| Crystal | Space group | Case | Functional | Remark | Result |
|---|---|---|---|---|---|
| zinc-blende ZnSe | F-43m | N on Se's site, charge -1, no free-carrier scattering, 1e20 defects/cm³ | r2SCAN + T-matrix and Boltzmann transport | this method missed its lab check on dopants that give free carriers; the defect's scattering is probably a little low | avg. phonon-defect relaxation rate 1/τ$_{def}$ (f = 0.5 THz) 0.032 ns⁻¹; avg. phonon-defect relaxation rate 1/τ$_{def}$ (f = 1 THz) 0.77 ns⁻¹; avg. phonon-defect relaxation rate 1/τ$_{def}$ (f = 1.5 THz) 5.6 ns⁻¹; avg. phonon-defect relaxation rate 1/τ$_{def}$ (f = 2 THz) 30 ns⁻¹; avg. phonon-defect relaxation rate 1/τ$_{def}$ (f = 3 THz) 100 ns⁻¹ |
| ZnInGaO$_4$ (indium gallium zinc oxide) | No. 160 | Nb at the In position (Nb$_{In}$), ordered model, charge +2, no free-carrier scattering, 1e20 defects/cm³ | PBEsol (partly with r2SCAN force constants) + T-matrix and Boltzmann transport | the same calculation in r2SCAN missed its lab check on dopants that give free carriers; the defect's scattering is probably a little low; the change in the bonds probably reaches beyond the atoms calculated; the real, disordered material conducts heat much less well | avg. phonon-defect relaxation rate 1/τ$_{def}$ (f = 1 THz) 0.50 ns⁻¹; avg. phonon-defect relaxation rate 1/τ$_{def}$ (f = 1.5 THz) 3.8 ns⁻¹; avg. phonon-defect relaxation rate 1/τ$_{def}$ (f = 2 THz) 60 ns⁻¹ |
| 3C-silicon carbide | No. 216 | Ga at the C position (Ga$_{C}$), charge +1, 2 unpaired electrons, no free-carrier scattering, 1e20 defects/cm³ | HSE06 (partly with r2SCAN force constants) + T-matrix and Boltzmann transport | the same calculation in r2SCAN missed its lab check on dopants that give free carriers; the defect's scattering is probably a little low; leaves out scattering by the defect's spin or reorientation; rough, as its electronic state depends on the k-points | avg. phonon-defect relaxation rate 1/τ$_{def}$ (f = 2 THz) 1.5 ns⁻¹; avg. phonon-defect relaxation rate 1/τ$_{def}$ (f = 3 THz) 18 ns⁻¹; avg. phonon-defect relaxation rate 1/τ$_{def}$ (f = 4 THz) 500 ns⁻¹; avg. phonon-defect relaxation rate 1/τ$_{def}$ (f = 6 THz) 280 ns⁻¹; avg. phonon-defect relaxation rate 1/τ$_{def}$ (f = 8 THz) 190 ns⁻¹; avg. phonon-defect relaxation rate 1/τ$_{def}$ (f = 12 THz) 150 ns⁻¹ |
| Si (silicon) | - | Br on a lattice site (Br$_{Si}$), charge +2, 1 unpaired electron, no free-carrier scattering, 1e20 defects/cm³ | HSE06 (partly with r2SCAN force constants) + T-matrix and Boltzmann transport | the same calculation in r2SCAN missed its lab check on dopants that give free carriers; leaves out scattering by the defect's spin or reorientation; from a small supercell, whose images affect the defect strongly; rough, as an atom is too loosely held to be harmonic | avg. phonon-defect relaxation rate 1/τ$_{def}$ (f = 1 THz) 1.1 ns⁻¹; avg. phonon-defect relaxation rate 1/τ$_{def}$ (f = 1.5 THz) 27 ns⁻¹; avg. phonon-defect relaxation rate 1/τ$_{def}$ (f = 2 THz) 78 ns⁻¹; avg. phonon-defect relaxation rate 1/τ$_{def}$ (f = 3 THz) 140 ns⁻¹; avg. phonon-defect relaxation rate 1/τ$_{def}$ (f = 4 THz) 160 ns⁻¹; avg. phonon-defect relaxation rate 1/τ$_{def}$ (f = 6 THz) 100 ns⁻¹ |